Pd4Cu in I4/mmm, Zn substituting for Cu, 1 in 5
functional: PBEsol
density of states within about 0.4 eV of the Fermi level: 1.392 states/eV per atom

InGaNSb in Pmn21, (100) surface, 5.7 Å film
functional: r²SCAN
electron affinity: 4.30 eV

orthorhombic Rh4MgSr2As3 in C222, Ga-on-As substitution (4-fold site), 1 in 9
functional: r²SCAN
density of states within about 0.4 eV of the Fermi level: 0.531 states/eV per atom

Al5As3Sb2 in Cm
functional: PBEsol
shear modulus (Hill average): 34.27 GPa
Young's modulus (Hill average): 87.17 GPa
Poisson's ratio (Hill average): 0.272
Vickers hardness (empirical estimate): 5.175 GPa
longitudinal speed of sound in a polycrystal: 5.257 km/s

tetragonal GaZr4Si in I422
functional: r²SCAN
lattice constant a: 6.662 Å
lattice constant c: 5.375 Å
density: 6.441 g/cm³
mean distance to the nearest neighbour: 2.799 Å
mean distance from Zr to its 15 nearest neighbours: 3.241 Å

cubic Zn3Pd in Pm-3m, (111) slab, 4.4 Å film
functional: r²SCAN
computed band gap: 0.00 eV

hexagonal Ga2Au2HfLa in P-6m2, (11-20) slab, 6.7 Å film
functional: MACE-MPA-0 (machine-learned potential)
surface energy: 1.14 J/m2

Ti7Co3 in P63mc, neutral Ti vacancy (site 1 of 3), 40-atom cell, Ti-rich
functional: PBEsol
formation energy: 2.20 eV